formula  symmetry  system  functional  remark  result
Au$_5$Cu$_4$Ga$_2$  C2/m, No. 12  (1 0 0) surface plane, 12.8 Å film  GAM  doubtful: it includes the strain energy of another functional's geometry  surface energy 1.04 J/m²
ScZrZn3  -  (010) film, about 13 Å thick (on the ordered crystal's own axes)  PBEsol  -  lattice constant a 3.207 Å; lattice constant b 4.253 Å; mean distance to the nearest neighbour 2.618 Å; height between the outermost atoms 10.58 Å